{"compound": "SiO2(101) surface in the α-cristobalite phase with a silanol number of 4.9 OH/nm² (single silanols)", "system": "etch step (*NH)SiF(CH3)2 + HCl(g) → *NH2 + SiClF(CH3)2(g) (HCl breaking the last Si-N back bond), supercell cross-section 1.63 nm²", "method": "HSE06-D3(BJ)//r²SCAN+rVV10 with a ωB97M-V cluster correction", "remark": "r2SCAN+rVV10 missed its lab check on barriers; a higher saddle may lie on the way; the saddle covers only a later part of the step", "reaction barrier measured from the adsorbed initial state [eV]": 0.72, "relative TS energy (separated reactants = 0) [eV]": 0.18}
{"compound": "Ge(111) with a monolayer of H (one on each outermost Ge atom)", "system": "etch step H(g) → H (on the site's own Ge), with the surface's Ge-Ge (the named bond) parted (the first reaction of H• near the Ge-Ge back bond of (*Ge)2GeH2; once the site has reacted with 1 H2), supercell cross-section 1.25 nm²", "method": "r²SCAN+rVV10", "remark": "this method missed its lab check on barriers; another bond may react more easily; no saddle was found; semilocal DFT tends to lower or remove radicals' barriers", "energy barrier measured from the path's initial state [eV]": 0.00}
{"compound": "(2×1) Si(100) with one bromine atom chemisorbed on each atom of the surface dimers", "system": "etch step (*Si)2(*SiBr)SiBr + NH3(g) → (*Si)2(*SiBr)Si(NH2) + HBr(g) (NH3 replacing Br), supercell cross-section 1.18 nm²", "method": "rev-vdW-DF2//r²SCAN+rVV10", "remark": "r2SCAN+rVV10 missed its lab check on barriers", "reaction barrier measured from the adsorbed initial state [eV]": 0.42, "relative TS energy (separated reactants = 0) [eV]": 0.25, "reverse barrier from an intermediate [eV]": 0.26, "overall activation barrier including desorption (largest uphill energy difference from any state to a later one) [eV]": 0.59}
{"compound": "β-Si3N4(0001) with 6.0 NH2 and 6.0 NH per nm²", "system": "etch step (*N)2(*NH)HfF + HF(g) + H2O(g) → (*N)2HfF2···*NH2 + H2O(g) (HF adding across the Hf-N back bond (to *NH), with H2O as the proton's relay; Hf in place of the reacting Si atom; the site also has a dative bond to *NH), 1.50 nm² cell", "method": "r²SCAN+rVV10", "remark": "this method missed its lab check on barriers", "reaction barrier measured from the adsorbed initial state [eV]": 0.69}